Relaxed structures from a DFT study of a Si vacancy near the interface of Si4O5N2 on Si(001)

They can include metastable forms and reference structures, such as a clean host or a free molecule. Learned potentials proposed many of the starting structures, and made any amorphous part.

A periodic cell (H6N22O54Si153, charge -2), relaxed in r2SCAN:
235
Lattice="11.5491 0 0 0 11.5491 0 -0.5436 -0.5228 28.8671" pbc="T T T"
O 10.915 7.267 0.168
O 0.408 11.297 0.305
O 3.308 11.269 0.334
Si 10.313 11.373 0.528
Si 9.312 3.793 0.609
O 5.152 5.985 0.606
Si 2.199 3.52 0.682
Si 4.577 7.497 0.669
Si 4.949 11.214 0.657
Si 5.191 3.244 0.856
Si 9.479 7.411 1.033
Si 2.282 7.544 1.049
Si 1.853 11.301 1.143
O 5.588 8.042 1.822
Si 9.576 1.718 1.859
Si 9.564 9.54 2.001
Si 5.474 5.199 2.062
Si 1.805 5.479 2.058
Si 5.482 1.414 2.165
Si 1.849 1.774 2.258
Si 9.391 5.476 2.258
Si 5.546 9.621 2.315
Si 1.829 9.38 2.413
Si 7.582 1.641 3.308
Si 7.395 5.551 3.447
Si 7.622 9.601 3.431
Si 11.383 1.768 3.47
Si 3.661 5.512 3.545
Si 11.418 5.504 3.469
Si 11.354 9.398 3.557
Si 3.697 1.654 3.679
Si 3.702 9.504 3.774
Si 7.491 7.561 4.744
Si 7.5 3.581 4.753
Si 3.706 3.626 4.946
Si 11.392 3.633 4.886
Si 11.383 7.448 4.861
Si 3.71 7.461 4.928
Si 7.555 11.404 4.894
Si 11.431 11.352 4.881
Si 3.655 11.37 5.115
Si 5.657 3.594 6.237
Si 9.421 3.668 6.18
Si 9.416 7.501 6.154
Si 9.491 11.413 6.21
Si 1.752 3.603 6.27
Si 1.754 7.467 6.26
Si 5.649 7.499 6.251
Si 1.746 11.251 6.417
Si 5.626 11.274 6.354
Si 9.469 9.461 7.515
Si 1.747 1.69 7.642
Si 5.61 1.688 7.621
Si 9.459 1.768 7.59
Si 1.802 5.543 7.61
Si 5.612 5.542 7.568
Si 9.427 5.605 7.559
Si 1.883 9.272 7.799
Si 5.512 9.322 7.768
Si 7.52 5.635 8.938
Si 11.379 5.636 8.924
Si 7.563 9.477 8.896
Si 11.373 9.459 8.906
Si 3.68 1.631 8.974
Si 7.532 1.75 8.955
Si 11.373 1.764 8.972
Si 3.717 5.752 8.975
Si 3.745 8.864 9.552
Si 3.676 3.679 10.176
Si -0.161 -0.174 10.318
Si 7.519 -0.167 10.323
Si -0.17 3.705 10.287
Si 7.51 3.695 10.267
Si -0.167 7.594 10.295
Si 7.524 7.599 10.279
Si 3.669 11.196 10.318
Si 5.421 7.899 11.326
Si 1.898 7.745 11.427
Si 1.794 3.727 11.6
Si 9.43 3.67 11.6
Si 5.555 3.763 11.583
Si 9.456 7.624 11.615
Si 1.776 -0.129 11.702
Si 5.557 -0.093 11.676
Si 9.456 -0.138 11.673
Si 5.42 5.884 12.639
Si 9.446 5.647 12.826
Si 1.778 5.756 12.799
Si 1.74 1.825 13.029
Si 5.556 1.846 12.989
Si 9.434 1.792 13.037
Si 1.774 9.488 13.049
Si 9.442 9.517 13.066
Si 5.622 9.566 13.065
Si 7.411 5.877 13.913
Si -0.187 5.522 14.157
Si 3.668 5.763 14.22
Si -0.187 1.762 14.413
Si 7.467 1.796 14.361
Si 3.665 1.871 14.409
Si -0.16 9.471 14.39
Si 3.704 9.511 14.473
Si 7.542 9.675 14.491
Si 7.28 3.963 15.208
Si -0.134 7.409 15.496
Si 7.508 7.591 15.541
Si 3.593 3.89 15.678
Si -0.208 -0.178 15.798
Si 3.726 -0.057 15.778
Si -0.271 3.69 15.764
Si 3.724 7.535 15.829
Si 7.611 0.04 16.03
Si 9.042 3.933 16.666
Si 9.472 7.125 16.729
Si 5.598 4.506 16.759
Si 1.68 6.926 16.89
Si 5.766 6.852 16.913
Si 1.738 0.222 16.994
H 1.729 1.72 17.043
Si 1.69 4.423 17.022
Si 5.567 -0.002 17.273
N 9.271 5.475 17.387
Si 9.659 0.025 17.465
O 8.277 2.819 17.697
O 1.364 7.878 18.212
O 5.362 10.158 18.201
O 6.022 3.995 18.311
N 5.633 1.388 18.399
N 9.749 7.68 18.383
Si 6.892 2.641 18.547
O 1.979 3.753 18.519
O 6.281 7.02 18.482
O 9.463 10.293 18.46
O 10.205 1.173 18.552
Si 9.689 6.052 18.913
Si 1.836 -0.016 19.325
O 11.12 5.494 19.442
Si 9.375 8.98 19.394
Si 4.423 9.982 19.534
N 3.552 -0.064 19.604
O 3.411 8.707 19.553
Si 1.801 8.412 19.662
Si 4.531 1.364 19.759
N 1.039 1.527 19.934
Si 7.131 7.096 19.856
Si 10.864 1.36 20.034
O 7.422 2.333 20.047
Si 1.917 3.079 19.995
N 7.793 8.698 20.008
N 1.18 10.027 20.036
N 8.483 5.96 20.105
N 3.474 2.562 20.557
O 1.349 7.143 20.667
O 10.362 9.061 20.742
O 7.558 -0.28 20.813
Si 0.438 5.741 20.795
O 5.401 9.743 20.805
O 10.614 0.034 20.922
O 10.161 2.537 20.914
O 1.319 4.335 20.947
H 6.143 6.863 20.913
Si 7.005 9.767 21.065
Si 7.049 1.221 21.19
Si -0.105 10.221 21.163
N 5.37 1.204 21.311
Si 9.012 5.677 21.708
N 10.748 5.892 22.021
H 2.902 0.544 22.068
Si 3.881 1.634 22.051
O 8.625 4.189 22.216
Si 9.248 2.703 22.265
O 7.98 1.696 22.425
O 8.099 6.717 22.551
O 7.293 9.282 22.603
O 0.536 10.366 22.663
Si 7.224 7.827 23.32
O 5.64 7.42 23.378
O 3.964 2.037 23.637
O 10.14 2.458 23.584
H 1.243 4.714 23.732
Si 10.955 6.159 23.715
O 10.802 7.742 24.079
Si 1.003 10.886 24.153
H 7.065 4.389 24.334
N 0.85 5.445 24.311
O 3.23 8.072 24.343
O 2.509 -0.062 24.358
O 9.639 5.536 24.453
O 0.041 0.551 24.609
Si 4.71 7.495 24.703
Si 3.588 1.035 24.909
N 7.832 7.748 24.924
Si 10.475 1.663 24.95
N 0.881 9.481 25.123
N 7.11 4.944 25.177
Si 8.382 6.084 25.323
O 4.908 0.25 25.428
O 4.606 6.008 25.384
Si 10.908 8.748 25.354
O 9.79 9.907 25.445
Si 2.195 8.489 25.545
O 9.206 0.907 25.617
N 5.375 8.601 25.838
O 11.005 2.767 25.993
Si 1.343 5.528 25.971
N 7.269 10.539 26.04
O 3.035 1.95 26.123
Si 7.055 8.817 26.053
Si 5.737 5.125 26.187
O 1.8 7.061 26.208
Si 8.899 11.001 26.268
O 2.479 4.457 26.403
Si 5.92 -0.103 26.672
O 10.887 7.901 26.726
O 2.957 9.364 26.656
N 5.102 3.656 26.816
N 8.871 6.149 26.945
Si 3.404 3.271 27.034
N -0.001 5.234 27.012
Si 4.445 9.076 27.194
O 6.477 1.279 27.31
Si -0.396 3.594 27.372
O 6.302 6.015 27.431
Si 10.461 6.496 27.435
O 7.455 8.361 27.566
N 5.095 10.51 27.896
O 9.234 10.986 27.854
Si 6.077 2.727 27.964
Si 7.634 6.776 27.972
O 0.728 2.813 28.215
O 4.351 7.845 28.217
O 9.885 3.564 28.337
O 7.441 3.398 28.511
H 1.223 7.255 28.555
N 3.19 2.951 28.74

A periodic cell (H6N22O54Si153, charge -1, net moment 1 μB), relaxed in r2SCAN:
235
Lattice="11.5491 0 0 0 11.5491 0 -0.5436 -0.5228 28.8671" pbc="T T T"
O 10.934 7.294 0.163
O 3.325 11.333 0.34
O 0.433 11.358 0.309
Si 10.341 11.437 0.531
Si 9.324 3.85 0.582
O 5.163 6.034 0.604
Si 2.207 3.568 0.669
Si 4.587 7.545 0.666
Si 4.966 11.265 0.651
Si 5.2 3.294 0.84
Si 9.499 7.456 1.022
Si 2.29 7.594 1.035
Si 1.873 11.361 1.148
O 5.578 8.086 1.84
Si 9.62 1.82 1.853
Si 1.816 5.533 2.049
Si 9.582 9.588 1.984
Si 5.485 5.245 2.054
Si 5.505 1.477 2.159
Si 9.413 5.523 2.25
Si 1.869 1.842 2.256
Si 5.56 9.672 2.306
Si 1.843 9.429 2.401
Si 7.621 1.727 3.268
Si 7.414 5.599 3.431
Si 7.64 9.643 3.409
Si 11.414 1.929 3.479
Si 3.67 5.573 3.537
Si 11.436 5.577 3.469
Si 11.369 9.472 3.546
Si 3.717 1.759 3.668
Si 3.713 9.569 3.763
Si 7.546 3.642 4.744
Si 7.492 7.597 4.732
Si 7.594 -0.065 4.821
Si 11.373 -0.063 4.79
Si 3.715 7.522 4.914
Si 11.381 7.512 4.858
Si 3.742 3.721 4.978
Si -0.05 3.783 4.982
Si 3.652 -0.086 5.059
Si 9.411 7.528 6.149
Si 9.483 -0.099 6.197
Si 1.669 -0.02 6.248
Si 5.708 3.672 6.238
Si 9.465 3.709 6.176
Si 5.643 7.472 6.243
Si 5.668 11.404 6.224
Si 1.762 7.579 6.255
Si 1.893 3.881 6.454
Si 5.591 9.445 7.538
Si 9.424 9.48 7.509
Si 1.679 9.569 7.511
Si 5.638 1.744 7.588
Si 9.472 1.796 7.577
Si 1.762 1.853 7.641
Si 5.597 5.547 7.636
Si 9.451 5.626 7.55
Si 1.966 5.9 7.931
Si 3.602 9.459 8.838
Si 3.708 1.734 8.943
Si 7.545 1.74 8.939
Si 7.54 5.589 8.923
Si 7.507 9.463 8.898
Si 11.333 9.499 8.899
Si -0.169 1.8 8.961
Si -0.165 5.671 8.953
Si 3.362 7.373 9.907
Si 3.735 3.74 10.132
Si 7.443 7.534 10.242
Si -0.189 -0.151 10.304
Si 7.511 -0.187 10.304
Si -0.156 3.714 10.299
Si 7.526 3.658 10.275
Si 11.267 7.609 10.289
Si 3.649 11.335 10.267
Si 5.367 7.495 11.377
Si 5.568 3.624 11.583
Si 9.442 3.629 11.607
Si 1.84 3.651 11.561
Si 1.679 7.532 11.59
Si 9.354 7.601 11.625
Si 5.545 11.335 11.637
Si 1.753 -0.184 11.668
Si 9.437 -0.169 11.672
Si 5.486 5.643 12.779
Si 9.444 5.6 12.827
Si 1.728 5.562 12.912
Si 5.55 1.709 12.989
Si 9.428 1.745 13.046
Si 1.741 1.757 13.019
Si 1.772 9.432 13.035
Si 5.523 9.398 12.978
Si 9.399 9.478 13.063
Si 7.46 5.76 13.997
Si -0.235 5.416 14.216
Si 3.662 5.645 14.269
Si -0.189 1.688 14.413
Si 7.457 1.698 14.363
Si 3.659 1.784 14.407
Si -0.186 9.39 14.37
Si 7.473 9.568 14.448
Si 3.681 9.417 14.476
Si 7.289 3.843 15.254
Si -0.146 7.336 15.506
Si 7.501 7.517 15.566
Si 3.585 3.783 15.718
Si -0.2 -0.259 15.784
Si 3.721 -0.14 15.777
Si -0.291 3.591 15.807
Si 3.713 7.442 15.84
Si 7.586 -0.061 16.018
Si 9.037 3.84 16.713
Si 5.593 4.424 16.779
Si 9.465 7.058 16.754
Si 5.757 6.774 16.932
Si 1.667 6.854 16.903
Si 1.737 0.135 16.999
H 1.733 1.635 17.024
Si 1.678 4.345 17.04
Si 5.559 -0.072 17.286
N 9.259 5.402 17.401
Si 9.662 -0.072 17.453
O 8.276 2.732 17.744
O 1.361 7.817 18.214
O 5.343 10.085 18.2
O 6.016 3.926 18.329
N 5.629 1.314 18.413
N 9.754 7.606 18.401
O 10.212 1.088 18.523
O 1.958 3.688 18.535
O 6.263 6.952 18.497
O 9.47 10.207 18.452
Si 6.879 2.572 18.578
Si 9.677 5.979 18.932
Si 1.828 -0.082 19.337
Si 9.377 8.909 19.41
O 11.106 5.414 19.455
Si 4.413 9.915 19.543
N 3.542 -0.13 19.611
O 3.402 8.64 19.562
Si 1.792 8.347 19.671
Si 4.522 1.295 19.777
N 1.026 1.46 19.932
Si 7.118 7.042 19.872
Si 10.847 1.294 20.02
Si 1.902 3.013 20.011
N 7.787 8.643 20.004
N 1.169 9.963 20.041
O 7.392 2.296 20.083
N 8.467 5.905 20.12
N 3.465 2.501 20.558
O 1.341 7.075 20.665
O 7.548 -0.32 20.794
Si 0.427 5.677 20.806
O 10.359 9.001 20.758
O 5.401 9.685 20.805
O 10.591 -0.03 20.906
O 10.135 2.476 20.887
H 6.13 6.819 20.929
O 1.305 4.269 20.962
Si 7.006 9.725 21.058
Si 7.037 1.169 21.215
Si -0.112 10.171 21.173
N 5.356 1.141 21.329
Si 9.003 5.636 21.726
N 10.74 5.861 22.027
H 2.89 0.508 22.087
Si 3.871 1.596 22.063
O 8.62 4.144 22.221
Si 9.244 2.657 22.255
O 7.984 1.64 22.439
O 8.093 6.685 22.563
O 7.316 9.263 22.595
O 0.543 10.36 22.661
Si 7.233 7.815 23.324
O 5.645 7.429 23.381
O 3.954 2.036 23.635
O 10.16 2.438 23.561
H 1.263 4.745 23.728
Si 10.957 6.168 23.715
O 10.795 7.756 24.065
Si 1.016 10.887 24.151
H 7.078 4.391 24.35
N 0.862 5.472 24.306
O 3.24 8.101 24.345
O 2.524 -0.068 24.371
O 9.649 5.541 24.464
O 0.061 0.556 24.606
Si 4.718 7.524 24.705
Si 3.594 1.04 24.916
Si 10.499 1.672 24.941
N 7.842 7.76 24.926
N 0.886 9.486 25.122
N 7.115 4.964 25.181
Si 8.391 6.097 25.329
Si 10.912 8.759 25.345
O 4.928 0.275 25.427
O 4.61 6.041 25.393
O 9.8 9.923 25.456
O 9.229 0.93 25.62
Si 2.206 8.509 25.551
N 5.388 8.636 25.835
O 11.035 2.787 25.97
Si 1.357 5.553 25.963
Si 7.071 8.844 26.048
N 7.288 10.567 26.044
O 3.047 1.96 26.13
Si 5.743 5.156 26.186
O 1.823 7.079 26.216
Si 8.917 11.028 26.273
O 2.486 4.471 26.385
Si 5.941 -0.068 26.67
O 10.899 7.911 26.715
O 2.966 9.39 26.661
N 5.109 3.683 26.806
Si 3.413 3.294 27.02
N 0.014 5.256 27.004
N 8.881 6.167 26.951
Si 4.46 9.117 27.189
O 6.498 1.315 27.31
Si -0.384 3.616 27.349
O 6.309 6.045 27.432
Si 10.473 6.513 27.429
O 7.471 8.39 27.562
N 5.108 10.554 27.895
O 9.248 11.034 27.864
Si 6.088 2.765 27.951
Si 7.644 6.805 27.968
O 0.726 2.839 28.216
O 4.38 7.896 28.226
O 9.883 3.595 28.296
O 7.44 3.455 28.509
H 1.228 7.308 28.544
N 3.197 2.997 28.733

A periodic cell (H6N22O54Si153, charge -1, net moment 1 μB), relaxed in r2SCAN:
235
Lattice="11.5491 0 0 0 11.5491 0 -0.5436 -0.5228 28.8671" pbc="T T T"
O 10.925 7.278 0.166
O 0.412 11.321 0.315
O 3.315 11.29 0.339
Si 10.317 11.392 0.526
Si 9.323 3.813 0.604
O 5.158 6 0.607
Si 4.958 11.23 0.648
Si 2.205 3.537 0.671
Si 4.586 7.514 0.666
Si 5.197 3.26 0.848
Si 9.488 7.427 1.024
Si 2.289 7.564 1.04
Si 1.86 11.322 1.144
O 5.588 8.054 1.831
Si 9.59 1.747 1.859
Si 1.813 5.5 2.048
Si 9.575 9.553 1.998
Si 5.483 5.214 2.057
Si 5.494 1.432 2.16
Si 1.857 1.799 2.254
Si 9.404 5.497 2.256
Si 5.554 9.638 2.307
Si 1.837 9.396 2.407
Si 7.592 1.685 3.3
Si 7.406 5.575 3.439
Si 7.63 9.62 3.422
Si 11.396 1.792 3.469
Si 3.668 5.533 3.536
Si 11.432 5.529 3.465
Si 11.365 9.416 3.554
Si 3.708 1.686 3.668
Si 3.711 9.528 3.766
Si 7.51 7.577 4.74
Si 7.491 3.623 4.766
Si 3.705 3.654 4.944
Si 11.39 3.659 4.882
Si 3.722 7.482 4.917
Si 11.4 7.47 4.865
Si 7.603 11.442 4.862
Si 11.449 11.371 4.875
Si 3.671 11.401 5.094
Si 9.418 3.679 6.176
Si 5.659 7.524 6.239
Si 9.433 7.509 6.155
Si 9.519 11.422 6.213
Si 1.749 3.62 6.261
Si 5.637 3.668 6.26
Si 1.781 7.48 6.264
Si 5.673 11.38 6.28
Si 1.771 11.283 6.405
Si 9.542 9.463 7.516
Si 1.74 1.714 7.637
Si 5.625 1.747 7.614
Si 9.466 1.777 7.586
Si 1.755 5.555 7.616
Si 5.569 5.615 7.631
Si 9.402 5.608 7.554
Si 5.671 9.434 7.637
Si 1.933 9.299 7.786
Si 3.683 1.697 8.944
Si 11.338 5.611 8.927
Si -0.112 9.438 8.937
Si 7.639 9.503 8.898
Si 7.542 1.77 8.953
Si 11.373 1.755 8.975
Si 7.506 5.649 8.95
Si 3.617 5.701 9.035
Si 3.952 9.201 9.289
Si 3.646 3.664 10.231
Si -0.149 -0.185 10.322
Si 7.543 -0.146 10.322
Si -0.19 3.683 10.299
Si 7.497 3.704 10.275
Si -0.179 7.551 10.301
Si 7.501 7.618 10.268
Si 3.705 11.326 10.318
Si 5.365 7.925 11.273
Si 1.82 7.49 11.529
Si 1.754 3.643 11.639
Si 9.412 3.659 11.612
Si 5.548 3.768 11.598
Si 9.432 7.617 11.619
Si 1.787 -0.198 11.695
Si 5.588 -0.066 11.683
Si 9.469 -0.143 11.682
Si 5.37 5.9 12.623
Si 9.411 5.636 12.834
Si 1.689 5.607 12.919
Si 9.428 1.78 13.049
Si 5.554 1.856 13.012
Si 1.808 9.387 13.007
Si 5.602 9.569 13.044
Si 1.731 1.742 13.053
Si 9.442 9.503 13.063
Si 7.369 5.88 13.908
Si 11.279 5.452 14.228
Si 3.642 5.728 14.239
Si -0.201 1.718 14.433
Si 3.659 1.842 14.423
Si 7.462 1.791 14.375
Si -0.144 9.421 14.361
Si 3.701 9.478 14.472
Si 7.534 9.656 14.478
Si 7.264 3.961 15.212
Si -0.148 7.379 15.502
Si 7.491 7.579 15.546
Si 3.587 3.858 15.696
Si -0.205 -0.235 15.792
Si 3.719 -0.089 15.783
Si 11.247 3.633 15.81
Si 3.711 7.507 15.837
Si 7.6 0.023 16.027
Si 9.022 3.914 16.681
Si 9.457 7.111 16.74
Si 5.585 4.488 16.773
Si 5.754 6.835 16.925
Si 1.664 6.906 16.899
Si 1.731 0.19 16.998
H 1.716 1.688 17.024
Si 1.676 4.399 17.033
Si 5.559 -0.025 17.281
N 9.261 5.459 17.39
Si 9.656 -0.011 17.46
O 8.252 2.793 17.69
O 1.351 7.864 18.212
O 5.355 10.135 18.203
O 6.01 3.977 18.319
N 5.619 1.368 18.398
N 9.738 7.664 18.389
O 10.206 1.147 18.531
O 1.975 3.731 18.522
O 6.27 7.003 18.488
O 9.441 10.27 18.46
Si 6.874 2.62 18.555
Si 9.68 6.035 18.92
Si 1.829 -0.036 19.333
O 11.113 5.477 19.441
Si 9.363 8.962 19.404
O 3.401 8.687 19.549
Si 4.415 9.961 19.539
N 3.544 -0.084 19.605
Si 1.792 8.394 19.666
Si 4.521 1.343 19.766
N 1.031 1.507 19.929
Si 7.12 7.077 19.867
Si 10.854 1.342 20.023
O 7.41 2.317 20.049
Si 1.909 3.059 20
N 7.781 8.679 20.013
N 1.171 10.009 20.039
N 8.474 5.942 20.11
N 3.466 2.543 20.558
O 1.343 7.123 20.665
O 10.354 9.046 20.746
O 7.548 -0.295 20.805
Si 0.431 5.723 20.796
O 5.392 9.723 20.809
O 10.6 0.016 20.909
O 10.148 2.522 20.897
O 1.31 4.316 20.946
H 6.13 6.841 20.92
Si 6.997 9.754 21.069
Si 7.043 1.204 21.195
Si -0.114 10.209 21.167
N 5.363 1.187 21.314
Si 9.008 5.664 21.715
N 10.744 5.883 22.021
H 2.898 0.534 22.075
Si 3.876 1.624 22.056
O 8.623 4.175 22.218
Si 9.246 2.688 22.258
O 7.98 1.679 22.424
O 8.097 6.709 22.554
O 7.294 9.278 22.606
O 0.53 10.372 22.663
Si 7.226 7.823 23.322
O 5.642 7.418 23.379
O 3.96 2.039 23.637
O 10.15 2.446 23.57
H 1.25 4.723 23.731
Si 10.957 6.162 23.714
O 10.8 7.746 24.074
Si 1.007 10.889 24.153
H 7.071 4.388 24.341
N 0.855 5.454 24.309
O 3.234 8.081 24.343
O 2.515 -0.065 24.361
O 9.644 5.537 24.456
O 0.052 0.556 24.616
Si 4.713 7.503 24.703
Si 3.59 1.036 24.91
Si 10.482 1.668 24.945
N 7.836 7.751 24.925
N 0.884 9.483 25.121
N 7.114 4.949 25.18
Si 8.387 6.087 25.324
Si 10.911 8.752 25.349
O 4.916 0.26 25.427
O 4.608 6.019 25.391
O 9.795 9.913 25.447
Si 2.199 8.496 25.545
O 9.213 0.916 25.618
N 5.381 8.612 25.836
O 11.007 2.78 25.983
Si 1.35 5.537 25.967
Si 7.062 8.826 26.05
N 7.277 10.547 26.04
O 3.042 1.952 26.127
Si 5.742 5.136 26.187
O 1.809 7.068 26.212
Si 8.906 11.01 26.266
O 2.483 4.462 26.399
Si 5.93 -0.091 26.667
O 10.893 7.907 26.723
O 2.96 9.372 26.658
N 5.108 3.664 26.815
N 8.877 6.154 26.947
Si 3.411 3.278 27.026
N 0.008 5.244 27.012
Si 4.452 9.09 27.188
O 6.488 1.289 27.311
Si -0.39 3.603 27.362
O 6.306 6.023 27.435
Si 10.467 6.503 27.431
O 7.461 8.371 27.565
N 5.101 10.525 27.894
O 9.238 10.998 27.856
Si 6.085 2.739 27.958
Si 7.639 6.787 27.966
O 0.73 2.821 28.212
O 4.367 7.866 28.222
O 9.892 3.577 28.331
O 7.444 3.411 28.521
H 1.227 7.281 28.549
N 3.196 2.965 28.738

A periodic cell (H6N22O54Si153), relaxed in r2SCAN:
235
Lattice="11.5491 0 0 0 11.5491 0 -0.5436 -0.5228 28.8671" pbc="T T T"
O 10.916 7.288 0.173
O 0.395 11.348 0.335
O 3.303 11.313 0.346
Si 10.3 11.415 0.533
Si 9.313 3.833 0.605
O 5.147 6.016 0.611
Si 4.947 11.244 0.644
Si 2.196 3.552 0.668
Si 4.578 7.531 0.666
Si 5.188 3.274 0.845
Si 9.476 7.443 1.021
Si 2.279 7.584 1.035
Si 1.849 11.344 1.151
O 5.569 8.067 1.845
Si 9.575 1.777 1.876
Si 1.802 5.521 2.043
Si 9.559 9.569 1.999
Si 5.471 5.228 2.057
Si 5.482 1.449 2.162
Si 1.85 1.823 2.26
Si 9.39 5.517 2.261
Si 5.538 9.654 2.306
Si 1.825 9.413 2.406
Si 7.567 1.723 3.316
Si 7.39 5.601 3.441
Si 7.613 9.642 3.423
Si 11.389 1.818 3.476
Si 3.654 5.556 3.534
Si 11.422 5.552 3.462
Si 11.352 9.437 3.551
Si 3.701 1.711 3.671
Si 3.697 9.55 3.767
Si 7.491 7.598 4.745
Si 7.452 3.669 4.793
Si 7.599 -0.08 4.857
Si 3.686 3.684 4.948
Si 11.37 3.689 4.887
Si 3.706 7.503 4.916
Si 11.384 7.491 4.861
Si 11.44 11.392 4.873
Si 3.664 11.425 5.092
Si 9.513 -0.111 6.21
Si 9.393 3.693 6.175
Si 9.416 7.526 6.152
Si 5.634 7.561 6.25
Si 1.734 3.637 6.264
Si 5.583 3.734 6.308
Si 1.765 7.507 6.26
Si 5.671 11.428 6.268
Si 1.765 11.307 6.4
Si 9.348 5.619 7.541
Si 9.543 9.477 7.51
Si 1.727 1.734 7.639
Si 5.62 1.786 7.618
Si 9.455 1.789 7.584
Si 1.683 5.582 7.61
Si 5.691 9.486 7.617
Si 5.5 5.704 7.714
Si 1.931 9.326 7.776
Si 3.676 1.731 8.933
Si 11.271 5.593 8.914
Si -0.109 9.445 8.93
Si 7.649 9.524 8.897
Si 7.538 1.786 8.955
Si 11.361 1.754 8.973
Si 7.475 5.667 8.972
Si 3.467 5.708 9.125
Si 3.975 9.284 9.247
Si 3.719 -0.176 10.319
Si 7.551 -0.132 10.323
Si 3.621 3.658 10.281
Si 7.487 3.712 10.282
Si 11.341 3.673 10.303
Si -0.188 7.533 10.262
Si 7.526 7.638 10.271
Si -0.148 11.361 10.319
Si 5.407 7.945 11.301
Si 1.829 7.342 11.45
Si 9.402 3.652 11.62
Si 5.548 3.775 11.614
Si 9.45 7.613 11.632
Si 5.603 -0.052 11.686
Si 9.477 -0.144 11.682
Si 1.724 3.58 11.662
Si 1.798 11.325 11.678
Si 5.386 5.904 12.638
Si 9.417 5.629 12.837
Si 1.701 5.538 12.938
Si 1.887 9.322 12.929
Si 5.559 1.86 13.023
Si 1.73 1.689 13.073
Si 9.432 1.771 13.055
Si 9.47 9.5 13.062
Si 5.633 9.586 13.056
Si 7.383 5.882 13.921
Si 11.279 5.439 14.235
Si 3.656 5.715 14.247
Si -0.09 9.373 14.313
Si -0.199 1.689 14.443
Si 3.666 1.827 14.43
Si 7.47 1.787 14.379
Si 3.727 9.458 14.465
Si 7.568 9.656 14.488
Si 7.276 3.957 15.214
Si -0.134 7.363 15.504
Si 7.503 7.579 15.555
Si 3.597 3.844 15.702
Si -0.169 -0.281 15.771
Si 3.732 -0.107 15.781
Si -0.288 3.613 15.814
Si 3.72 7.494 15.84
Si 7.617 0.021 16.03
Si 9.033 3.906 16.684
Si 9.468 7.104 16.747
Si 5.597 4.479 16.775
Si 5.765 6.827 16.93
Si 1.675 6.896 16.907
Si 1.747 0.168 17
H 1.721 1.667 17.005
Si 1.687 4.389 17.041
Si 5.573 -0.039 17.286
Si 9.68 -0.041 17.448
N 9.276 5.45 17.389
O 8.263 2.78 17.684
O 1.358 7.857 18.212
O 5.365 10.12 18.198
O 6.025 3.966 18.314
N 5.628 1.357 18.392
N 9.751 7.653 18.39
O 10.238 1.127 18.499
O 1.984 3.716 18.521
O 6.277 6.992 18.488
O 9.444 10.252 18.452
Si 6.886 2.607 18.554
Si 9.69 6.025 18.926
Si 1.84 -0.049 19.34
O 11.122 5.466 19.443
Si 9.371 8.95 19.408
O 3.41 8.676 19.542
Si 4.424 9.948 19.538
N 3.555 -0.095 19.598
Si 1.801 8.383 19.67
Si 4.531 1.334 19.767
N 1.041 1.495 19.923
Si 7.126 7.068 19.872
Si 10.863 1.33 20.008
O 7.423 2.303 20.044
Si 1.917 3.047 20.005
N 7.788 8.669 20.01
N 1.181 9.998 20.042
N 8.48 5.935 20.11
N 3.475 2.533 20.555
O 1.352 7.111 20.663
O 10.363 9.035 20.745
O 7.556 -0.304 20.796
Si 0.437 5.714 20.802
O 5.401 9.713 20.806
O 10.601 0.002 20.886
O 10.152 2.508 20.879
O 1.315 4.304 20.946
H 6.131 6.832 20.92
Si 7.006 9.746 21.067
Si 7.055 1.193 21.194
Si -0.109 10.202 21.168
N 5.374 1.181 21.311
Si 9.011 5.658 21.718
N 10.748 5.882 22.024
H 2.915 0.521 22.073
Si 3.887 1.617 22.058
Si 9.259 2.68 22.248
O 8.632 4.165 22.209
O 7.995 1.667 22.419
O 8.094 6.701 22.553
O 7.304 9.273 22.603
O 0.528 10.38 22.662
Si 7.227 7.82 23.322
O 5.641 7.425 23.379
O 3.965 2.039 23.635
O 10.163 2.446 23.56
H 1.239 4.717 23.745
Si 10.955 6.167 23.718
O 10.795 7.75 24.081
Si 1.006 10.895 24.156
H 7.069 4.387 24.349
N 0.853 5.46 24.314
O 3.231 8.09 24.345
O 2.514 -0.06 24.362
O 9.64 5.539 24.456
O 0.051 0.559 24.623
Si 4.71 7.512 24.702
Si 3.588 1.042 24.91
Si 10.483 1.674 24.943
N 7.835 7.755 24.926
N 0.88 9.488 25.122
N 7.11 4.955 25.184
Si 8.385 6.091 25.325
O 4.914 0.269 25.431
O 4.604 6.029 25.393
Si 10.908 8.759 25.355
Si 2.196 8.503 25.547
O 9.792 9.92 25.461
O 9.211 0.926 25.616
N 5.379 8.622 25.835
O 11.001 2.789 25.983
Si 1.345 5.546 25.971
Si 7.061 8.835 26.047
N 7.274 10.558 26.044
O 3.038 1.96 26.125
Si 5.736 5.146 26.187
O 1.806 7.076 26.217
Si 8.902 11.024 26.268
O 2.477 4.471 26.405
Si 5.928 -0.079 26.669
O 10.89 7.916 26.731
O 2.956 9.378 26.664
N 5.102 3.674 26.817
Si 3.405 3.287 27.023
N 0.003 5.253 27.019
N 8.873 6.161 26.951
Si 4.45 9.101 27.186
O 6.486 1.299 27.318
Si -0.4 3.613 27.361
O 6.299 6.032 27.439
Si 10.462 6.513 27.435
O 7.458 8.382 27.564
N 5.094 10.539 27.897
O 9.226 11.025 27.865
Si 6.079 2.75 27.956
Si 7.632 6.797 27.962
O 0.717 2.828 28.217
O 4.372 7.884 28.231
O 9.883 3.586 28.335
O 7.432 3.427 28.53
H 1.213 7.306 28.548
N 3.188 2.976 28.738
